pristine TiN(100), reaction [C4H10O3P]* + Ru(dmbd)(CO)3 → [C4H10O3P]Ru(dmbd)(CO)2* + CO (Ru(dmbd)(CO)3 = tricarbonyl(2,3-dimethylbutadiene)ruthenium) at a full inhibitor layer of butylphosphonic acid (bound by BuPO3H2 → PC4H10O3* + ½ H2; 5.6 per nm²), cell footprint 1.78 nm²; optB88-vdW//r²SCAN+rVV10 (remark: not checked against measurements; from a constrained structure, not a true saddle); transition-state energy (relative to the separated reactants) 6.95 eV; activation barrier (from the adsorbed state) 7.56 eV
bare Ru(0001), reaction NiCp2 → Ni(C5H5)* + C5H5* (NiCp2 = bis(cyclopentadienyl)nickel), 1.01 nm² cell; RPBE//r²SCAN+rVV10 (remark: r2SCAN+rVV10 missed its lab check on barriers; a higher saddle may lie on the way; crowded by its periodic images); transition-state energy (relative to the separated reactants) -0.66 eV
Cu2O(100) with 5.6 bridging OH per nm² (a model of copper's native oxide), reaction [C6H6N]* + Hf(NMe2)4 → NMe2* + [C6H6N]Hf(NMe2)3 (Hf(NMe2)4 = tetrakis(dimethylamido)hafnium) at a full inhibitor layer of aniline (bound by aniline + OH* → C6H6N* + H2O; 4.2 per nm²), less one molecule per cell,, 1.43 nm² cell; optB88-vdW//r²SCAN+rVV10 (remark: not checked against measurements; a higher saddle may lie on the way; an unconfirmed saddle); transition-state energy (relative to the separated reactants) 1.33 eV; activation barrier (from the adsorbed state) 2.50 eV
amorphous SiO2 film surface with an areal OH density of 4.1/nm², reaction O-[C5H15N2Si]* + Ru(EtCp)2 → O-Ru(EtCp)* + [C5H15N2Si]EtCp (Ru(EtCp)2 = bis(ethylcyclopentadienyl)ruthenium) at a full inhibitor layer of tris(dimethylamino)(methyl)silane (bound by SiMe(NMe2)3 + H* → SiC5H15N2* + C2H7N; 1.4 per nm²), cell footprint 1.45 nm²; optB88-vdW//r²SCAN+rVV10 (remark: not checked against measurements; from a constrained structure, not a true saddle; one patch of a glass that a learned potential made; the slab has a lower form); transition-state energy (relative to the separated reactants) 3.58 eV; activation barrier (from the adsorbed state) 4.74 eV
amorphous Si3N4 with 4.3 NH2 and 4.3 NH per nm², reaction N-H* + BCl3 → N-BCl2* + HCl, 1.16 nm² cell; ωB97M-V//r²SCAN+rVV10 with a CCSD(T) cluster correction (remark: r2SCAN+rVV10 missed its lab check on barriers; its edge-sharing tetrahedra may be unusually reactive; one patch of a glass that a learned potential made; the slab has a lower form); transition-state energy (relative to the separated reactants) -1.22 eV
SiCO glass without hydrogen (carbon content 9 at.%, represented by Si42C10O64), reaction Si-O + HCl → Si-Cl + H-O of one molecule with one Si-O bond, for one reaction site picked to give a low-energy product, where O joining 2 Si at 125° is displaced from Si bonded to 3 O and 1 C, breaking a 1.68 Å bond; PBE0-D3(BJ) on r²SCAN+rVV10 geometries (remark: barely checked against measurements; the glass is a bond-switching model; probably about 0.2 eV too low, to judge by coupled cluster on molecules); transition-state energy (relative to the free gas and the empty glass) 0.26 eV; activation barrier (from the molecule's lowest state beside the bond) 0.75 eV
pristine W(110), reaction Hf(OiPr)4 → Hf(OiPr)3* + OiPr* (Hf(OiPr)4 = tetraisopropoxohafnium) at a full inhibitor layer of acetic acid (bound by AcOH → C2H3O2* + ½ H2; 7.4 per nm²), less one molecule per cell,, cell footprint 1.48 nm²; optB88-vdW//r²SCAN+rVV10 (remark: not checked against measurements; a higher saddle may lie on the way; the inhibitors move aside, over an unknown barrier); transition-state energy (relative to the separated reactants) 2.85 eV; activation barrier (from the adsorbed state) 3.87 eV; shift of the transition-state energy by the inhibitor (inhibited less uninhibited surface, each at its best site) 5.90 eV
fluorosilicate glass (SiOF) with 7% F (modelled as Si36F8O68), reaction Si-F + H2O → Si-OH + HF of one molecule with one Si-F bond, at one 1.58 Å bond picked for a low transition state, with the attacked Si bonded to 1 F and 3 O, and the leaving F to 1 Si; rev-vdW-DF2 on r²SCAN+rVV10 geometries (remark: barely checked against measurements; the glass is a bond-switching model; probably about 0.2 eV too low, to judge by coupled cluster on molecules); transition-state energy (relative to the free gas and the empty glass) 0.62 eV; activation barrier (from the molecule's lowest state beside the bond) 0.34 eV
amorphous HfO2 film surface with an areal OH density of 6.7/nm², reaction O-[C3H9Si]* + Ru(EtCp)2 → O-Ru(EtCp)* + [C3H9Si]EtCp (Ru(EtCp)2 = bis(ethylcyclopentadienyl)ruthenium) at a full inhibitor layer of (dimethylamino)trimethylsilane (bound by SiMe3(NMe2) + H* → SiC3H9* + C2H7N; 2.5 per nm²), less one molecule per cell,, cell footprint 1.19 nm²; rev-vdW-DF2//r²SCAN+rVV10 (remark: not checked against measurements; a higher saddle may lie on the way; an unconfirmed saddle; one patch of a glass that a learned potential made); transition-state energy (relative to the separated reactants) 3.30 eV; activation barrier (from the adsorbed state) 4.21 eV
a-SiCN:H with 39 at.% H (modeled as Si36N22C28H54), reaction Si-CH3 + HCl → Si-Cl + CH4 of one molecule with one Si-CH3 bond, one bond chosen for a low TS, 1.87 Å long, coordination 1 N + 3 C at the attacked Si and 3 H + 1 Si at the leaving C, angles to the bond at that C 111°, 111°, 112°; PBE0-D3(BJ) on r²SCAN+rVV10 geometries (remark: barely checked against measurements; the glass is a bond-switching model; probably about 0.2 eV too low, to judge by coupled cluster on molecules; the highest of 2 saddles; a higher saddle may lie on the way); transition-state energy (relative to the free gas and the empty glass) 0.67 eV; activation barrier (from the molecule's lowest state beside the bond) 0.94 eV
clean Si(001)-2x1, reaction NH3(g) → NH2* + H* (dissociative adsorption) at the two atoms of one dimer (bare Ge and bare Ge), cell cross-section 2.36 nm² parallel to the surface; rev-vdW-DF2//r²SCAN+rVV10 (remark: r2SCAN+rVV10 missed its lab check on barriers); transition-state energy (relative to the separated reactants) 0.27 eV; reverse barrier 1.03 eV
H/Si(100)-(2×1) at one H per dimer atom, reaction [C4H9O3P]H* + Ru(EtCp)2 → [C4H9O3P]Ru(EtCp)* + EtCpH (Ru(EtCp)2 = bis(ethylcyclopentadienyl)ruthenium) at a full inhibitor layer of butylphosphonic acid (bound by BuPO3H2 + H* → PC4H10O3* + H2; 5.1 per nm²), cell footprint 1.18 nm²; HSE06-D3(BJ)//r²SCAN+rVV10 (remark: not checked against measurements; from a constrained structure, not a true saddle); transition-state energy (relative to the separated reactants) 6.60 eV; activation barrier (from the adsorbed state) 7.21 eV
amorphous Al2O3 with 7.2 OH per nm², reaction O-H* + Ru(EtCp)2 → O-Ru(EtCp)* + EtCpH (Ru(EtCp)2 = bis(ethylcyclopentadienyl)ruthenium) at a full inhibitor layer of bis(dimethylamino)dimethylsilane (bound by SiMe2(NMe2)2 + H* → SiC4H12N* + C2H7N; 1.8 per nm²), 1.11 nm² cell; rev-vdW-DF2//r²SCAN+rVV10 (remark: not checked against measurements; one patch of a glass that a learned potential made; the slab has a lower form); transition-state energy (relative to the separated reactants) 2.78 eV; activation barrier (from the adsorbed state) 3.44 eV; shift of the transition-state energy by the inhibitor (inhibited less uninhibited surface, each at its best site) 1.84 eV; reaction energy (from the separated reactants to the adsorbed products) 2.40 eV; reaction energy (from the separated reactants to the separated products) 2.99 eV
wurtzite CoO(0001) with 5.7 bridging OH per nm² (a model of native cobalt oxide), reaction O-H* + Hf(NMe2)4 → O-Hf(NMe2)3* + HNMe2 (Hf(NMe2)4 = tetrakis(dimethylamido)hafnium) at a full inhibitor layer of aniline (bound by aniline + OH* → C6H6N* + H2O; 3.6 per nm²), less one molecule per cell,, cell footprint 1.40 nm²; r²SCAN+rVV10 (remark: not checked against measurements; the reference layer relaxed to a lower form); transition-state energy (relative to the separated reactants) 0.04 eV; activation barrier (from the adsorbed state) 1.06 eV
bridged organosilica glass (SiCOH) with 25% CH2 and 75% O bridges (simulated as Si32C16O48H32), reaction Si-O + NH3 → Si-NH2 + H-O of one molecule with one Si-O bond, one representative site, d(Si–O) = 1.62 Å, ∠Si–O–Si = 144°, attacked Si bound to 4 O, leaving O to 2 Si; PBE0-D3(BJ) on r²SCAN+rVV10 geometries (remark: barely checked against measurements; the glass is a bond-switching model; probably about 0.2 eV too low, to judge by coupled cluster on molecules); transition-state energy (relative to the free gas and the empty glass) 1.94 eV; activation barrier (from the molecule's lowest state beside the bond) 2.05 eV
a-SiCN:H with 21 at.% H (modeled as Si46N32C26H28), reaction Si-C + HF → Si-F + H-C of one molecule with one Si-C bond, a single typical 1.91 Å bond between the attacked Si (bound to 2 N, 2 C) and the leaving C (bound to 1 H, 3 Si, angles to the bond 97°, 112°, 127°); rev-vdW-DF2 on r²SCAN+rVV10 geometries (remark: barely checked against measurements; the glass is a bond-switching model; this glass's gap and easiest reactions may be those of defects; probably about 0.2 eV too low, to judge by coupled cluster on molecules); transition-state energy (relative to the free gas and the empty glass) 1.41 eV; activation barrier (from the molecule's lowest state beside the bond) 1.96 eV
borosilicate glass (BSG) with 4 B atoms per 15 Si atoms (Si30B8O72 cell), reaction B-O + NH3 → B-NH2 + H-O of one molecule with one B-O bond, for cleavage of an individual 1.37 Å B–O bond chosen for a low-lying transition state, target B bearing 3 O, departing O shared by 1 B and 1 Si, bridging angle 124°; r²SCAN+rVV10 (remark: barely checked against measurements; the glass is a bond-switching model; probably about 0.2 eV too low, to judge by coupled cluster on molecules); transition-state energy (relative to the free gas and the empty glass) 0.29 eV; activation barrier (from the molecule's lowest state beside the bond) 1.34 eV
clean (001) surface of C54-type TiSi2, reaction [C4H9O3P]* + Ru(tmm)(CO)3 → [C4H9O3P]Ru(tmm)(CO)2* + CO (Ru(tmm)(CO)3 = tricarbonyl(trimethylenemethane)ruthenium) at a full inhibitor layer of butylphosphonic acid (bound by BuPO3H2 → PC4H10O3* + H*; 3.8 per nm²), cell footprint 1.57 nm²; optB88-vdW//r²SCAN+rVV10 (remark: not checked against measurements; the slab has a lower form); transition-state energy (relative to the separated reactants) 1.16 eV; activation barrier (from the adsorbed state) 2.10 eV; reaction energy (from the separated reactants to the adsorbed products) 0.99 eV; reaction energy (from the separated reactants to the separated products) 0.89 eV
pristine Pt(111), reaction HfCl4 → HfCl3* + Cl* at a full inhibitor layer of acetylacetone (enol) (bound by Hacac → C5H7O2* + ½ H2; 2.4 per nm²), less one molecule per cell,, cell footprint 1.67 nm²; r²SCAN+rVV10 (remark: not checked against measurements; from a constrained structure, not a true saddle); transition-state energy (relative to the separated reactants) -1.79 eV; activation barrier (from the adsorbed state) 0.37 eV; shift of the transition-state energy by the inhibitor (inhibited less uninhibited surface, each at its best site) -0.10 eV
pristine Cu(111), reaction [CH3S]* + Ru(tmm)(CO)3 → [CH3S]Ru(tmm)(CO)2* + CO (Ru(tmm)(CO)3 = tricarbonyl(trimethylenemethane)ruthenium) at a full inhibitor layer of methanethiol (bound by MeSH → CH3S* + ½ H2; 6.1 per nm²), cell footprint 1.48 nm²; r²SCAN+rVV10 (remark: not checked against measurements; an unconfirmed saddle); transition-state energy (relative to the separated reactants) 1.51 eV; activation barrier (from the adsorbed state) 2.01 eV
Si40O40N18C10H14 model of amorphous SiOCN with 11 at.% hydrogen, reaction Si-O + H2O → Si-OH + H-O of one molecule with one Si-O bond, attack at the Si of one SiO3N1 unit, 1.62 Å bond taken as typical, leaving O shared by 2 Si with a bridging angle of 120°; rev-vdW-DF2 on r²SCAN+rVV10 geometries (remark: barely checked against measurements; the glass is a bond-switching model; probably about 0.2 eV too low, to judge by coupled cluster on molecules; the attacked bond doesn't fully break); transition-state energy (relative to the free gas and the empty glass) 1.61 eV; activation barrier (from the molecule's lowest state beside the bond) 2.18 eV
amorphous Ta2O5 with 4.7 OH per nm², reaction O-[C3H9Si]* + MoCl5 → O-MoCl4* + [C3H9Si]Cl at a full inhibitor layer of (dimethylamino)trimethylsilane (bound by SiMe3(NMe2) + H* → SiC3H9* + C2H7N; 3.9 per nm²), 1.27 nm² cell; r²SCAN+rVV10 (remark: not checked against measurements; a higher saddle may lie on the way; an unconfirmed saddle; one patch of a glass that a learned potential made; other bonds change too; the slab has a lower form); transition-state energy (relative to the separated reactants) 2.27 eV; activation barrier (from the adsorbed state) 2.79 eV
disordered RuO2 layer on Ru(0001), with 3.8 OH per nm² (a model of ruthenium's native oxide), reaction [C6H5N]H* + Hf(NMe2)4 → [C6H5N]Hf(NMe2)3* + HNMe2 (Hf(NMe2)4 = tetrakis(dimethylamido)hafnium) at a full inhibitor layer of aniline (bound by aniline + OH* → C6H6N* + H2O; 3.8 per nm²), less one molecule per cell,, cell footprint 1.57 nm²; rev-vdW-DF2//r²SCAN+rVV10 (remark: not checked against measurements; its electronic state is in doubt; one patch of a glass that a learned potential made); transition-state energy (relative to the separated reactants) 0.25 eV; activation barrier (from the adsorbed state) 1.07 eV; reaction energy (from the separated reactants to the adsorbed products) -0.87 eV; reaction energy (from the separated reactants to the separated products) -0.79 eV
bare Mo(110), reaction Ru(tmm)(CO)3 → Ru(tmm)(CO)3* (between the inhibitors; Ru(tmm)(CO)3 = tricarbonyl(trimethylenemethane)ruthenium) at a full inhibitor layer of (dimethylamino)trimethylsilane (bound by SiMe3(NMe2) → SiC5H14N* + ½ H2; 2.0 per nm²), 1.54 nm² cell; r²SCAN+rVV10 (remark: not checked against measurements; the inhibitors move aside, over an unknown barrier; the top may be a constrained point on the way into the layer); transition-state energy (relative to the separated reactants) 0.24 eV